| Compound | Symmetry | Case | Functional | Remark | Result |
|---|---|---|---|---|---|
| zirconium niobium magnesium carbide Zr₃NbMg₂C₂ | P-6m2 | - | HSE03 | - | density of states within about 0.4 eV of the Fermi energy 0.544 states/eV per atom |
| hafnium zirconium chromium carbide HfZr₂CrC₄ | P1 | ordered Cm structure | r2SCAN | - | density of states within about 0.4 eV of the Fermi energy 0.278 states/eV per atom; electron spin polarization in an energy window around EF 55.73 %; highest spin moment of any atom 2.186 μB; energy relative to the ordered C2/m structure 9.320 meV/atom |
| scandium cobalt carbide ScCo₂C | P6₂22 | at 7.5 GPa | PBEsol | - | density of states within about 0.4 eV of the Fermi energy 0.829 states/eV per atom |
| zirconium ruthenium silicide ZrRuSi | Pnma | - | r2SCAN+SOC | - | density of states within about 0.4 eV of the Fermi energy 0.435 states/eV per atom |
| C₁₈H₈N₄Te₂ | C2/m | under biaxial strain of -2% in the (001) plane | r2SCAN | - | density of states within about 0.4 eV of the Fermi energy 0.134 states/eV per atom |
| intermetallic MnFe₃Ni₈ | Fmmm | [001]–[010] shear strain: +3% | EV93 | - | density of states within about 0.4 eV of the Fermi energy 0.863 states/eV per atom; electron spin polarization in an energy window around EF -45.12 %; highest spin moment of any atom 3.132 μB |
| Cd₅S₂Se₂Te | P1 | Cm ordering, 58% unlike pairs | HSEsol | - | density of states within about 0.4 eV of the Fermi energy 0.063 states/eV per atom |
| iron molybdenum selenide FeMoSe₄ | P2/c | - | AM05 | - | density of states within about 0.4 eV of the Fermi energy 0.575 states/eV per atom |
| intermetallic Y₅Sn₃ | P6₃/mcm | - | PBEsol | - | density of states within about 0.4 eV of the Fermi energy 0.701 states/eV per atom |
| LaZnAlGaGe | P4mm | - | r2SCAN | - | density of states within about 0.4 eV of the Fermi energy 0.414 states/eV per atom |
| tantalum nickel telluride TaNiTe₅ | Cmcm | - | rVV10 | doubtful | density of states within about 0.4 eV of the Fermi energy 0.370 states/eV per atom |
| intermetallic Ni₇PtSn₈ | P-3m1 | - | r2SCAN+SOC | - | density of states within about 0.4 eV of the Fermi energy 0.441 states/eV per atom |
| intermetallic Fe₂Pd₇ | Fmmm | spins antiparallel between neighbouring (110) planes | r2SCAN | - | density of states within about 0.4 eV of the Fermi energy 0.757 states/eV per atom; highest spin moment of any atom 3.503 μB |
| CmPd3 | Pm-3m | -1.5% uniaxial strain along [110] | PBEsol | - | density of states within about 0.4 eV of the Fermi energy 0.600 states/eV per atom; highest spin moment of any atom 6.588 μB; E(ε) − E(0) 2.037 meV/atom; uniaxial tensile stress (negative in compression) -2.624 GPa |
| CaFeGeO₆Sr | P4/nmm | - | WC | - | density of states within about 0.4 eV of the Fermi energy 0.209 states/eV per atom; electron spin polarization in an energy window around EF -44.49 %; highest spin moment of any atom 2.748 μB |
| Mo2NbSnS8 | Amm2 | -2.4% uniaxial strain along [001], other dimensions held | r2SCAN | - | density of states within about 0.4 eV of the Fermi energy 0.361 states/eV per atom |
| barium vanadium oxide BaV₃O₈ | C2/m | in the CaV₃O₈ lattice | PBEsol | - | density of states within about 0.4 eV of the Fermi energy 0.304 states/eV per atom; electron spin polarization in an energy window around EF 67.55 %; highest spin moment of any atom 0.761 μB |
| zirconium niobium rhenium sulfide Zr₂NbReS₈ | Imm2 | uniaxial [001] strain of -1.5% | r2SCAN+D3(BJ) | - | density of states within about 0.4 eV of the Fermi energy 0.285 states/eV per atom; E(ε) − E(0) 1.976 meV/atom; uniaxial tensile stress (negative in compression) -2.109 GPa |
| Cu2Cr3VS8 | R-3m | - | HSE12 | - | density of states within about 0.4 eV of the Fermi energy 0.204 states/eV per atom; electron spin polarization in an energy window around EF 51.46 %; highest spin moment of any atom 2.986 μB |
| intermetallic Y₃Rh₂ZnAu₂ | Ama2 | - | r2SCAN | - | density of states within about 0.4 eV of the Fermi energy 0.558 states/eV per atom |
| barium tin copper selenide BaSnCuSe₃ | P2₁/m | under biaxial strain of +1% in the (010) plane | PBEsol | - | density of states within about 0.4 eV of the Fermi energy 0.453 states/eV per atom; E(ε) − E(0) 1.094 meV/atom; mean in-plane normal stress in the tension-positive convention 0.546 GPa |
| intermetallic Ca₄ZnCu₅In₂ | Amm2 | - | r2SCAN+D3(BJ) | - | density of states within about 0.4 eV of the Fermi energy 0.428 states/eV per atom |
| intermetallic Ni₂Cu₇Sn₃ | Imm2 | - | LDA | - | density of states within about 0.4 eV of the Fermi energy 0.363 states/eV per atom |
| BiBr₂Pb₄Sb | P-1 | - | r2SCAN | - | density of states within about 0.4 eV of the Fermi energy 0.233 states/eV per atom; energy relative to the ordered P2/m structure 70.15 meV/atom |
| Nb6Re7 | R-3m | - | PBEsol | - | density of states within about 0.4 eV of the Fermi energy 0.964 states/eV per atom |
| intermetallic Ti₆TaAl₅ | Cmmm | - | PBEsol | - | density of states within about 0.4 eV of the Fermi energy 0.875 states/eV per atom |
| BS₂SeY₄ | Cmmm | - | r2SCAN+SOC | - | density of states within about 0.4 eV of the Fermi energy 0.269 states/eV per atom |
| intermetallic CrGa | Pm-3m | - | PBEsol | - | density of states within about 0.4 eV of the Fermi energy 0.942 states/eV per atom; polycrystalline shear modulus in the Voigt-Reuss-Hill approximation 35.10 GPa; modulus of elasticity (Hill average) 95.44 GPa; highest spin moment of any atom 2.777 μB; polycrystalline Poisson's ratio ν (Hill average) 0.360 |
| Mg5Ir6Al | Immm | - | mBEEF | - | density of states within about 0.4 eV of the Fermi energy 0.699 states/eV per atom |
| Fe₂GeMn₂Sc₄Si₃ | Pm | under biaxial strain of +1.5% in the (010) plane | HSE06 | - | density of states within about 0.4 eV of the Fermi energy 0.317 states/eV per atom; electron spin polarization in an energy window around EF -40.04 %; highest spin moment of any atom 3.965 μB |
| hafnium copper fluoride HfCuF₆ | R-3 | - | MVS | - | density of states within about 0.4 eV of the Fermi energy 0.334 states/eV per atom; electron spin polarization in an energy window around EF -100 %; highest spin moment of any atom 0.846 μB |
| titanium cobalt silicide TiCoSi | Pnma | under biaxial strain of -2.4% in the (001) plane | r2SCAN | - | density of states within about 0.4 eV of the Fermi energy 0.715 states/eV per atom; E(ε) − E(0) 16.20 meV/atom; mean in-plane normal stress in the tension-positive convention -8.405 GPa |